Calculated properties

crystal; symmetry; system; theory; (+2/+1) level relative to the valence band maximum [eV]; (+2/+1) level's depth below the conduction band minimum [eV]; (+1/0) level relative to the valence band maximum [eV]; donor ionization energy (+1/0) [eV]; acceptor ionization energy (0/-1) [eV]; (0/-1) level's depth below the conduction band minimum [eV]
Ca4MgN6Si2; Fddd, No. 70; V_{Si}; r2SCAN with HSE06 band edges; 1.21; 2.44; 1.58; 2.06; 1.94; 1.70